Computed values

HISS predicts that AlAsSSe3 (space group P1) (-0.8% uniaxial strain along [010]) has a computed bandgap energy of 2.40 eV.